With RPBE at r2SCAN's lattice, we obtain for substitutional tantalum on the hafnium site next to interstitial hydrogen in o-HfO2 (Pca2_1) (charge state -2, C1 symmetry) a H-Ta bond distance at the defect site of 1.782 Å.